| Crystal | Space group | Case | Method | Remark | Result |
|---|---|---|---|---|---|
| Mo3Si | Pm-3n | Br trapped at a vacancy of Si, Br next to 12 Mo, including the vacancy's formation, Br taken from HBr with release of H2, removed Si referred to the pure element | r2SCAN+rVV10 on rescaled r2SCAN geometries | not checked against measurements | solution energy without ZPE correction 5.96 eV; solution energy with zero-point vibrational energy (ZPVE) evaluated at the r2SCAN level 5.95 eV |
| interstitially incorporated Mo in amorphous Ta3N5 | - | q = +4, EF = Eg/2 above the VBM, average of the lowest-energy sites of all cells | HSE06 on r2SCAN geometries | not checked against measurements; a learned potential made the glass | E_sol (ref. free Mo atom) -8.07 eV |
| tantalum nitride | P-62m | Be replacing N (Be_N), rich limits from the elemental reference phases or the onset of spontaneous vacancy formation, neglecting secondary compound phases | optB86b-vdW on r2SCAN geometries | not checked against measurements; may not be converged with the cell's size | defect formation energy of dissolved Be, Ta-rich chemical potentials, bulk Be reference 2.48 eV; defect formation energy of dissolved Be, N-rich chemical potentials, bulk Be reference 5.17 eV |
| RuTi intermetallic | Pm-3m | one C atom captured by the Ru monovacancy, C coordination: 1 Ru + 4 Ti, incl. E_f(V_Ru) vs. elemental Ru, C source: CH4, H2 released | r2SCAN+rVV10 on rescaled r2SCAN geometries | not checked against measurements | solution energy without ZPE correction 4.68 eV; solution energy with zero-point vibrational energy (ZPVE) evaluated at the r2SCAN level 4.12 eV |
| tantalum aluminum carbide (Ta2AlC) | P6_3/mmc | interstitial Pd (Pd_i) | optB86b-vdW on r2SCAN geometries | not checked against measurements | Pd defect formation energy (reference: elemental bulk Pd) 0.31 eV |
| interstitial Ir in a-SiOₓ with stoichiometry parameter x = 1.75 | - | q = +3, EF = Eg/2 above the VBM, average of the lowest-energy sites of all cells | DD-PBE0 on r2SCAN geometries | not checked against measurements; the glass is a bond-switching model | E_sol (ref. free Ir atom) 1.84 eV |
| molybdenum phosphide | P-6m2 | Zr replacing Mo (Zr_Mo), rich limits from the elemental reference phases or the onset of spontaneous vacancy formation, neglecting secondary compound phases | optB86b-vdW on r2SCAN geometries | not checked against measurements | defect formation energy of dissolved Zr, Mo-rich chemical potentials, bulk Zr reference -0.77 eV; defect formation energy of dissolved Zr, P-rich chemical potentials, bulk Zr reference -2.14 eV |
| interstitially incorporated Ti in amorphous Ni50Ta50 | - | optimized from starting points in the largest free-volume pockets, avg. over sites | PBEsol on r2SCAN geometries | not checked against measurements; a learned potential made the glass | formation energy in the Ti-rich limit (bulk Ti reference) 0.18 eV; E_sol at the TS of the minimum-barrier hop (vs. bulk Ti) 1.71 eV |
| an extra Rh atom in amorphous Al3O3N | - | charge 0, mean over cells' lowest sites | r2SCAN+rVV10 on r2SCAN geometries | not checked against measurements; a learned potential made the glass | formation energy in the Rh-rich limit (bulk Rh reference) 2.96 eV; E_sol (ref. free Rh atom) -2.83 eV |
| NbSi2 | P6222 | interstitial B, most stable site, B next to 4 Si and 4 Nb, B taken from B2H6 with release of H2 | PBEsol on rescaled r2SCAN geometries | not checked against measurements | solution energy without ZPE correction 1.03 eV; solution energy with zero-point vibrational energy (ZPVE) evaluated at the r2SCAN level 0.71 eV |
| RhAl | Pm-3m | Sb on Rh's site | optB86b-vdW on r2SCAN geometries | not checked against measurements; may not be converged with the cell's size | solution energy of Sb relative to bulk Sb and bulk Rh 5.26 eV |
| an extra Sb atom in amorphous Si3N4 | - | charge +2, Fermi level at mid-gap, mean over cells' lowest sites | DD-PBE0 on r2SCAN geometries | not checked against measurements; a learned potential made the glass; the guest binds to a flaw of the glass in some cells | E_sol (ref. free Sb atom) 1.29 eV |